Within LDA on r2SCAN+rVV10 geometries, a freestanding (001)-oriented HfO2 thin film 6 cation layers thick, cut from the ferroelectric orthorhombic Pca2_1 phase (polar axis along c, 1×2 supercell (52 Å²) with 2 OH⁻ adsorbed on the positive surface and 2 H⁺ on the negative surface, 2 Sm substituting for Hf and 1 oxygen vacancy, dopants in the outermost cation layer of the negative polar surface) (remark: the same calculation in r2SCAN+rVV10 missed its lab check; the doped film is only metastable with the dopants in the middle; includes a rearrangement of a face with the dopants in the middle) is found to have a segregation energy from the film's middle (negative if favorable) of -0.479 eV per Sm.
Within LDA on r2SCAN+rVV10 geometries, a free-standing (101) slab of tetragonal (P42/nmc) ZrO2 with 6 cation layers (indexed to lattice parameters 3.6, 3.6 and 5.2 Å, clean slab, each 45 Å² surface cell containing 1 O vacancy and 2 Sm on second-cation-layer Zr sites) (remark: the same calculation in r2SCAN+rVV10 missed its lab check; the doped film is only metastable with the dopants in the middle) is found to have a segregation energy from the film's middle (negative if favorable) of -0.380 eV per Sm.